Ag2HgS2 [#15]
functional: r2SCAN+rVV10
net magnetic moment μ: 0.00 μB/atom

CsRbNi2F6 [P4/mmm]
functional: r2SCAN+U
net magnetic moment μ: 0.00 μB/atom

F12Li2Mn5 [#12]
functional: GGA-PBE
energy above the lowest-energy combination of other phases: 47 meV per atom

BrCrMnSe2 [#62]
functional: r2SCAN meta-GGA
remark: the magnetic order is undecided
largest atomic magnetic moment: 4.41 μB
saturation magnetisation μ_0M_s: 0.82 T
FM stabilisation energy against the most favourable competing order: 0.0 meV per magnetic atom